formula, space group, case, functional, remark, result
TaVRuAl, F-43m, -, HSE06 hybrid DFT, -, calculated widest gap near the Fermi level 0.659 eV; calculated gap between filled and empty levels 0.659 eV; largest spin moment on one atom 2.441 μB
TiCo2B4, Immm, "neutral Co vacancy, 35-atom cell, from the pure elements", MACE-MPA-0 (machine-learned potential), -, defect formation energy 2.30 eV
P2 S3, #31, "free-standing 2D crystal, thickness of 3 layers", rVV10, -, hole mass (harmonic mean over directions) 3.369 m_e
B1 C1 Pd6, #149, -, DFT-LDA, doubtful: it includes the strain energy of another functional's geometry, energy of mixing from Pd3B and Pd3C in the P6322 structure 0.471 meV/atom